* MgCN2 (R-3m), (01-12) surface: r2SCAN IP 5.67 eV
* InLuO3(11-20) surface (P6_3cm): r2SCAN+rVV10 IP 5.98 eV
* CrTm3O6(21-31) surface (R-3): r2SCAN (remark: 4f levels left out) IP 4.46 eV
* β-gallium oxide(100) surface: r2SCAN IP 7.31 eV